DFT results

| Crystal | Case | Functional | Remark | Transition level above valence band of GaN (+2/0) [eV] | Transition level below conduction band of GaN (+2/0) [eV] | Transition level above valence band of amorphous SiO2 (+2/0) [eV] | Transition level below conduction band of amorphous SiO2 (+2/0) [eV] |
|---|---|---|---|---|---|---|---|
| O vacancy near the interface of SiO2 on the polar faces of GaN | 4.4 Å into amorphous SiO2 from interface 1 (Ga face, (0001), of GaN), site bonded to 2 Si | HSE06 hybrid DFT | one site in one model; one charge is only metastable; the defect moves or rebonds away from this site; not converged with the cell's size; this method missed its lab check | 3.71 | -0.50 | 4.77 | 2.70 |